Calculated properties

compound & system & functional & remark & Bader charge of Ni (ground state) [e] & Bader charge of Ni (with the core hole, counting its charge) [e] \\
\hline
bare (010) surface of NiSi (space group Pnma, b < a and b < c) & surface Ni atom (bonded to 4 Si, and to C of the adsorbate; level with the adsorbate-free surface's top heavy atom) beside reacted EtCOOH (split into C3H5O (on Ni and Si) and OH (on Si)), surface coverage 0.89 nm⁻² & r²SCAN on r²SCAN+rVV10 geometries & the thin slab distorts; the surface is metastable, as it has a lower form; other products may be lower & -0.41 & -0.05 \\
bare NiAl(110) & surface Ni atom (bonded to 6 Al and 4 Ni, and to Ti of the adsorbate; 0.2 Å below the adsorbate-free surface's top heavy atom) beside intact adsorbed TiCl4, coverage 1.08 per nm² & r²SCAN on r²SCAN+rVV10 geometries & - & -2.08 & -1.42 \\